First-principles data

We ran transition-state theory on rev-vdW-DF2//r2SCAN+rVV10 on the etch step (*Ge)SiI3 → *GeI + SiI2(g) (SiI2 leaving) on Ge(111) with a monolayer of H (one on each outermost Ge atom) (lateral cell size: 1.25 nm²) (remark: r2SCAN+rVV10 missed its lab check on barriers; the products lie above the transition state) and found that its common logarithm of the barrier-crossing rate coefficient in s⁻¹ at 25 °C is -7.1, its common logarithm of the barrier-crossing rate coefficient in s⁻¹ at 250 °C is 1.6 and its common logarithm of the barrier-crossing rate coefficient in s⁻¹ at 600 °C is 6.2.
We ran transition-state theory on HSE06-D3(BJ)//r2SCAN+rVV10 with a ωB97M-V cluster correction on the reaction N-H* + Si2H6 → N-SiH2(SiH3)* + H2 (first ligand exchange) on β-Si3N4(0001) with respective NH2 and NH surface densities of 6.0 and 6.0 nm⁻² (computational cell spanning 1.50 nm^2) (remark: r2SCAN+rVV10 missed its lab check on barriers) and found that its common logarithm of the rate coefficient in s⁻¹ for reaction from the adsorbed state at T = 300 °C is -0.6 and its common logarithm of the rate coefficient in s⁻¹ for reaction from the adsorbed state at T = 400 °C is 1.3.